First-principles data

Crystal & Theory & Remark & Distance to the nearest Co atom (at its lowest site) [Å] & Height above the clean surface's outermost atom (at its lowest site) [Å] & Bader charge (at its lowest site) [e] & Magnitude of its Hirshfeld spin moment (at its lowest site) [μB] \\
\hline
isolated Mo adatom on Co(0001) with 25% Ge in the top layer & RPBE & functionals disagree on its spin; the added element's arrangement is assumed & 2.22 & 1.40 & 0.40 & 0.80 \\